First-principles data

According to PBEsol+U, Ba4Zr2HfTiO12 (I4mm) (remark: doubtful: it includes the strain energy of another functional's geometry) has a ΔH<sub>mix</sub> relative to Ba<sub>2</sub>ZrTiO<sub>6</sub> (P4mm) and Ba<sub>2</sub>ZrHfO<sub>6</sub> (P4mm) of 5.231 meV per atom.